1. WMn2Al [Fm-3m], (1 1 0) facet, 6.2 Å thick film: GGA-PBEsol mean density of states in a window of roughly ±0.2 eV centred on EF 0.856 states/eV per atom, spin polarisation near the Fermi level -21.21 %, maximum site-projected spin moment 1.927 μB
2. ordered In0.5Ga0.5P0.25Sb0.75 [Cm], neutral In monovacancy (site 3 of 4), 48-atom supercell: HSE calculated energy separation between the highest filled and lowest empty states 0.000 eV
3. SrCuGa2Al [I-4m2], Au substituting for Cu, 1 in 5: HSE mean density of states in a window of roughly ±0.4 eV centred on EF 0.303 states/eV per atom
4. La4IrRh3Au2 [Cm]: GGA-PBEsol longitudinal sound velocity vl (polycrystalline) 3.386 km/s, aggregate shear-wave velocity VS 1.483 km/s, elastic Debye temperature θD 177.1 K
5. RbTlI2 [R-3m]: HSE formation energy from the elements -1.26 eV per atom
6. Ba2CoTaO6 [Fm-3m], Hf substitutional on Ta, 1 out of 4: GGA-PBEsol unit cell dimension a 7.908 Å, average nearest-neighbor distance at the 6-coordinate dopant site 2.063 Å, relative change in volume per atom 0.575 %
7. CsAu2P [Cmcm], (0 1 0) facet, 21.6 Å thick film: GGA-PBEsol EA 2.48 eV
8. FePd3 [I4/mmm], Mo substituting for Fe, 1 in 8: GGA-PBEsol substitutional energy -0.02 eV
9. LaFe2PN [Cmcm]: GGA-PBEsol mean density of states in a window of roughly ±0.4 eV centred on EF 0.784 states/eV per atom
10. NbRhNi [Amm2], (1 0 0) facet, 17.3 Å thick film: r²SCAN mean density of states in a window of roughly ±0.2 eV centred on EF 0.638 states/eV per atom
11. Sb3AsS6 [P21/m], sheet, thickness of 2 layers: v2-sregTM EA 4.73 eV
12. AgBSe2 [P1], Sb substitutional on Se (site 2 of 4), 1 out of 16: GGA-PBEsol (remark: doubtful: differences from other cells or methods may come from unequal k-meshes, smearings or other settings) maximum site-projected spin moment 0.169 μB
13. Ti6CoSe2 [P31m]: r²SCAN mean density of states in a window of roughly ±0.4 eV centred on EF 0.711 states/eV per atom
14. InAl2C [P63/mmc], (10-10) facet, 10.8 Å thick film: GGA-PBEsol surface energy 1.44 J/m^2
15. ordered In0.5Ga0.5S [C2/c], (0 1 0) facet, 11.9 Å thick film: HISS calculated bandgap energy 0.81 eV
16. ordered In0.8Ga0.2As0.4Sb0.6 [Imm2], (1 0 0) facet, 6.7 Å thick film: GGA-PBEsol ionization energy 4.65 eV